Crystal; Case; Theory; Remark; E_B(Al 2p3/2) (E_vac = 0, calibrated to one experimental line) [eV]
clean α-Al2O3(1-102); "surface Al atom (bonded to 6 O; 1.7 Å below the surface's top heavy atom; one of 10 alike)"; PBEsol ΔSCF on r2SCAN+rVV10 geometries; its calibration, in a metal, may not carry over; 79.15